compound & case & theory & remark & result \\
\hline
atomic F on the Rh(100) surface & 1.7 F atoms/nm², most stable site & rev-vdW-DF2 & - & F vibrational frequency (lowest of three modes, frozen lattice) 60 cm-1; F vibrational frequency (second highest of three modes, frozen lattice) 203 cm-1; F local vibrational mode (LVM) frequency, highest of three, host frozen 354 cm-1 \\
F absorbed interstitially just under the Si-terminated (112) surface of WSi$_2$ (tetragonal) & the most weakly bound atom of an adsorbed layer of 9.7 F atoms/nm² (8 per cell), with the others left on the surface, most stable site 2.15 to 4.3 Å deep & rev-vdW-DF2 & metastable, as a structure with a displaced host atom lies lower & F vibrational frequency (lowest of three modes, frozen lattice) 233 cm-1; F vibrational frequency (second highest of three modes, frozen lattice) 299 cm-1; F local vibrational mode (LVM) frequency, highest of three, host frozen 674 cm-1 \\
transition state for F diffusion into Si-terminated IrSi(011) & axes b < a < c, 1.3 F atoms/nm², between its most stable site on the surface and that up to 2.15 Å deep & rev-vdW-DF2 & the saddle leads to a state with a displaced host atom & frequency ν of the softer of the two F vibrations perpendicular to the diffusion path, host held fixed 325 cm-1; frozen-host vibration frequency of the fluorine atom for the harder of its two modes transverse to the path 355 cm-1 \\